First-principles data

[r2SCAN + Kubo-Greenwood on PBEsol geometries] cubic RuAl intermetallic [No. 221], anti-site disordering, S_LRO = 0.51, versus 1 for the ordered crystal and 0 for random site occupancy, static ions, orientational average (remark: not checked against measurements; run without spin, though such a defect may be magnetic): residual (zero-temperature) resistivity = 239 uOhm cm
[PBEsol + Kubo-Greenwood] orthorhombic titanium silicide (TiSi2) [No. 70], C randomly substituted for Si, Si-site fraction 18%, overall site fraction 11.9/100, no phonons, direction-averaged (remark: not checked against measurements; the lattice partly rebuilt itself on relaxing): residual (zero-temperature) resistivity = 164 uOhm cm, ρ_res/c (c = defect concentration) = 14 μΩ cm per % of sites
[r2SCAN + Kubo-Greenwood on PBEsol geometries] hexagonal Co [No. 194], N atoms randomly occupying interstitial sites, 3.1 per 100 host sites, ferromagnetic initial configuration, static lattice, directionally averaged, two-current model (remark: not checked against measurements; spin mixing could raise it; this functional tends to overestimate metals' moments): residual (zero-temperature) resistivity = 30.4 uOhm cm, ρ_res/c (c = defect concentration) = 9.7 μΩ cm per % of sites
[PBEsol + Kubo-Greenwood] Ru65B35 with an amorphous structure, melt-quench model, fixed atomic positions (remark: the same calculation in r2SCAN missed its lab check on glasses; a learned potential made the glass): residual electrical resistivity ρ_res = 119 uOhm cm
[PBEsol + Kubo-Greenwood] tetragonal Al3Ti intermetallic [No. 139], vacancies created by randomly removing Ti atoms, D0₂₂ structure, 3.1 defects per 100 lattice sites, i.e. 12% of the Ti sublattice, static lattice, directionally averaged (remark: not checked against measurements): residual (zero-temperature) resistivity = 109 uOhm cm, ρ_res/c (c = defect concentration) = 35 μΩ cm per % of sites
[r2SCAN + Kubo-Greenwood on PBEsol geometries] NiSi [Pnma], randomly placed Ge atoms on Si sites, 12.0 per 100 lattice sites, or 24% of the Si sites, atoms at rest, averaged over directions (remark: not checked against measurements; the extrapolation to zero broadening is over 20% unsure; may be somewhat high, as the method gives the perfect crystal a resistivity too): residual (zero-temperature) resistivity = 4.9 uOhm cm, ρ_res/c (c = defect concentration) = 0.41 μΩ cm per % of sites
[r2SCAN + Kubo-Greenwood on PBEsol geometries] tetragonal Al3Nb intermetallic [No. 139], vacancies created by randomly removing Nb atoms, D0₂₂ structure, 3.1 defects per 100 lattice sites, i.e. 12% of the Nb sublattice, static lattice, directionally averaged (remark: not checked against measurements; the true value may be far higher, owing to localization; the host has few or slow carriers, so it may be off severalfold): residual (zero-temperature) resistivity = 452 uOhm cm, ρ_res/c (c = defect concentration) = 140 μΩ cm per % of sites
[LDA + Kubo-Greenwood on PBEsol geometries] trigonal tantalum nitride (Ta2N) [No. 164], Cl randomly substituted for N, N-site fraction 18%, overall site fraction 6.1/100, no phonons, direction-averaged (remark: not checked against measurements; many defects may have changed form on relaxing; not fully relaxed): residual (zero-temperature) resistivity = 103 uOhm cm, ρ_res/c (c = defect concentration) = 17 μΩ cm per % of sites
[PBEsol + Kubo-Greenwood] cubic IrAl intermetallic [No. 221], N atoms randomly occupying interstitial sites, 2.8 per 100 host sites, initial site from a DFT search, static lattice, directionally averaged (remark: not checked against measurements; over 15% unsure, as the sampled cells differ; the extrapolation to zero broadening is over 20% unsure; spin-orbit coupling, which is left out, would probably raise it; the interstitials may not be on their most stable site; another site could change it twofold or more; many interstitials left their starting site): residual (zero-temperature) resistivity = 60.4 uOhm cm, ρ_res/c (c = defect concentration) = 21 μΩ cm per % of sites
[LDA + Kubo-Greenwood on PBEsol geometries] cubic cobalt silicide (CoSi2) [No. 225], Ge randomly substituted for Si, Si-site fraction 4%, overall site fraction 2.9/100, no phonons, direction-averaged (remark: not checked against measurements; the extrapolation to zero broadening is over 20% unsure; unreliable and perhaps mostly an artifact, as the method gives even the perfect crystal a sizable resistivity): residual (zero-temperature) resistivity = 1.1 uOhm cm, ρ_res/c (c = defect concentration) = 0.38 μΩ cm per % of sites
[r2SCAN + Kubo-Greenwood on PBEsol geometries] OsSi [Pm-3m], randomly placed Si atoms on Os sites, 6.1 per 100 lattice sites, or 12% of the Os sites, atoms at rest, averaged over directions (remark: not checked against measurements; spin-orbit coupling, which is left out, would probably raise it; many defects may have changed form on relaxing): residual (zero-temperature) resistivity = 71.1 uOhm cm, ρ_res/c (c = defect concentration) = 12 μΩ cm per % of sites
[r2SCAN + Kubo-Greenwood on PBEsol geometries] Rh [Fm-3m], randomly placed interstitial N atoms, 2.9 per 100 lattice sites, atoms at rest, averaged over directions (remark: not checked against measurements): residual (zero-temperature) resistivity = 6.9 uOhm cm, ρ_res/c (c = defect concentration) = 2.4 μΩ cm per % of sites
[LDA + Kubo-Greenwood on PBEsol geometries] trigonal Ni2Al3 intermetallic [No. 164], Ni randomly substituted for Al, Al-site fraction 10%, overall site fraction 6.0/100, no phonons, direction-averaged (remark: not checked against measurements): residual (zero-temperature) resistivity = 51.6 uOhm cm, ρ_res/c (c = defect concentration) = 8.6 μΩ cm per % of sites
[r2SCAN + Kubo-Greenwood on PBEsol geometries] cubic ruthenium silicide (RuSi) [No. 221], Si randomly substituted for Ru, Ru-site fraction 24%, overall site fraction 11.8/100, no phonons, direction-averaged (remark: not checked against measurements; the true value may be far higher, owing to localization; the lattice partly rebuilt itself on relaxing; a cell changed shape, which a film might not allow; not fully relaxed): residual (zero-temperature) resistivity = 400 uOhm cm, ρ_res/c (c = defect concentration) = 34 μΩ cm per % of sites
[LDA + Kubo-Greenwood on PBEsol geometries] hexagonal tungsten carbide (WC) [No. 187], O randomly substituted for C, C-site fraction 6%, overall site fraction 2.9/100, no phonons, direction-averaged (remark: not checked against measurements; over 15% unsure, as the sampled cells differ; the extrapolation to zero broadening is over 20% unsure; the cells have too few levels near the Fermi level for a sure extrapolation): residual (zero-temperature) resistivity = 8.9 uOhm cm, ρ_res/c (c = defect concentration) = 3.0 μΩ cm per % of sites
[PBEsol + Kubo-Greenwood] orthorhombic platinum silicide (PtSi) [No. 62], O atoms randomly occupying interstitial sites, mean over directions with stationary atoms, 6.0 defects for every 100 sites of the host lattice (remark: not checked against measurements; the perfect host distorts too; part may come from the host's own distortion; many defects may have changed form on relaxing): residual (zero-temperature) resistivity = 173 uOhm cm, ρ_res/c (c = defect concentration) = 29 μΩ cm per % of sites
[LDA + Kubo-Greenwood on PBEsol geometries] PdSi with an amorphous structure, melt-quench model, fixed atomic positions (remark: the same calculation in r2SCAN missed its lab check on glasses; a learned potential made the glass): residual electrical resistivity ρ_res = 153 uOhm cm
[r2SCAN + Kubo-Greenwood on PBEsol geometries] cubic Al [No. 225], P randomly substituted for Al, mean over directions with stationary atoms, 12.0 defects for every 100 sites of the host lattice (remark: not checked against measurements): residual (zero-temperature) resistivity = 29.3 uOhm cm, ρ_res/c (c = defect concentration) = 2.4 μΩ cm per % of sites
[r2SCAN + Kubo-Greenwood on PBEsol geometries] cubic zirconium nitride (ZrN) [No. 225], O randomly substituted for N, N-site fraction 24%, overall site fraction 12.0/100, no phonons, direction-averaged (remark: not checked against measurements): residual (zero-temperature) resistivity = 23.6 uOhm cm, ρ_res/c (c = defect concentration) = 2.0 μΩ cm per % of sites
[LDA + Kubo-Greenwood on PBEsol geometries] cubic molybdenum silicide (Mo3Si) [No. 223], anti-site disordering, S_LRO = 0.89, versus 1 for the ordered crystal and 0 for random site occupancy, static ions, orientational average (remark: not checked against measurements): residual (zero-temperature) resistivity = 68.5 uOhm cm
[LDA + Kubo-Greenwood on PBEsol geometries] cubic nickel silicide (NiSi2) [No. 225], O atoms randomly occupying interstitial sites, mean over directions with stationary atoms, 5.8 defects for every 100 sites of the host lattice (remark: not checked against measurements; not fully relaxed): residual (zero-temperature) resistivity = 117 uOhm cm, ρ_res/c (c = defect concentration) = 20 μΩ cm per % of sites
[PBEsol + Kubo-Greenwood] TiN with an amorphous structure, melt-quench model, fixed atomic positions (remark: the same calculation in r2SCAN missed its lab check on glasses; one sample is partly crystalline; a learned potential made the glass): residual electrical resistivity ρ_res = 240 uOhm cm
[PBEsol + Kubo-Greenwood] Os2Al3 with an amorphous structure, melt-quench model, fixed atomic positions (remark: the same calculation in r2SCAN missed its lab check on glasses; the true value may be far higher, owing to localization; a learned potential made the glass): residual electrical resistivity ρ_res = 294 uOhm cm
[LDA + Kubo-Greenwood on PBEsol geometries] cubic LiAl intermetallic [No. 227], vacancies created by randomly removing Al atoms, Al-site fraction 12%, overall site fraction 6.2/100, no phonons, direction-averaged (remark: not checked against measurements; many defects may have changed form on relaxing): residual (zero-temperature) resistivity = 115 uOhm cm, ρ_res/c (c = defect concentration) = 18 μΩ cm per % of sites